Simulation summary

We ran r2SCAN on the Pd-Au compound PdAu (Fd-3m) (2 + 2 superlattice) and found that its D(E) averaged from about 0.4 eV below to about 0.4 eV above E_F is 0.645 states/eV per atom.

When the Ta-V-Cu compound Ta5V5Cu2 (Pmmm) (1 + 1 superlattice) is calculated with r2SCAN, the D(E) averaged from about 0.4 eV below to about 0.4 eV above E_F is 1.183 states/eV per atom.

When nickel tin bismuth antimonide (Ni4SnBiSb2) (Pmm2) (1 + 1 superlattice) is calculated with MVS, the D(E) averaged from about 0.4 eV below to about 0.4 eV above E_F is 0.498 states/eV per atom.

When the Mg-Ta-Pt-Au compound MgTaPtAu (P4mm) (1 + 1 superlattice) is calculated with r2SCAN, the D(E) averaged from about 0.4 eV below to about 0.4 eV above E_F is 0.523 states/eV per atom, the shear modulus (VRH average) is 64.69 GPa, the E_VRH is 170.3 GPa, the VRH Poisson's ratio is 0.317, the polycrystalline longitudinal sound velocity is 4.012 km/s and the aggregate shear-wave velocity V_S is 2.079 km/s.

We ran SCAN+rVV10 on D019 Ni3Sn (remark: doubtful: the average over energy may be far from the value at the Fermi level itself, and can even change the other way) and found that its D(E) averaged from about 0.4 eV below to about 0.4 eV above E_F is 0.790 states/eV per atom.

We ran HSE06 on A15 Mo3Ga (remark: doubtful: the k-mesh, or the interpolation on it, may be too coarse) and found that its D(E) averaged from about 0.4 eV below to about 0.4 eV above E_F is 0.370 states/eV per atom.

We ran r2SCAN on scandium bismuthide (P6_3/mmc) and found that its D(E) averaged from about 0.4 eV below to about 0.4 eV above E_F is 0.224 states/eV per atom.

We ran BLYP on the Ti-Cr-Au compound TiCrAu10 (Pmma) (2 + 2 superlattice) and found that its D(E) averaged from about 0.4 eV below to about 0.4 eV above E_F is 0.602 states/eV per atom, its spin polarization near E_F is 16.63 % and its maximum local spin moment is 3.942 μ_B.

When NiAgIn4 (P4/nbm) (1 + 1 superlattice) is calculated with HSE06, the D(E) averaged from about 0.4 eV below to about 0.4 eV above E_F is 0.359 states/eV per atom.

When ordered Mg2.5Cd2.5Y (Pmmm) (1 + 1 superlattice) is calculated with r²SCAN+rVV10, the D(E) averaged from about 0.4 eV below to about 0.4 eV above E_F is 0.477 states/eV per atom.

We ran OFR2 on ScTi3P2 (I4mm) and found that its D(E) averaged from about 0.4 eV below to about 0.4 eV above E_F is 0.782 states/eV per atom.

We ran vdW-DF-cx on the Ti-Fe-Ir-Ga compound TiFeIrGa (F-43m) and found that its D(E) averaged from about 0.4 eV below to about 0.4 eV above E_F is 0.349 states/eV per atom.

We ran AM05 on the Ru-In-Sn compound RuInSn (P4/mbm) (1 + 1 superlattice) and found that its D(E) averaged from about 0.4 eV below to about 0.4 eV above E_F is 0.568 states/eV per atom.

When Zr3Ru2Ir (P4/mmm) is calculated with PBEsol, the D(E) averaged from about 0.4 eV below to about 0.4 eV above E_F is 0.622 states/eV per atom, the shear modulus (VRH average) is 68.53 GPa, the E_VRH is 184.7 GPa, the C11 is 290.6 GPa, the C12 is 167.9 GPa and the C13 is 149.5 GPa.

We ran PBEsol on Zr2C (P-3m1) and found that its D(E) averaged from about 0.4 eV below to about 0.4 eV above E_F is 0.830 states/eV per atom.

We ran HSE03+SOC on Zr2NbVC2N2 (P2/m) (2 + 2 superlattice) and found that its D(E) averaged from about 0.4 eV below to about 0.4 eV above E_F is 0.302 states/eV per atom.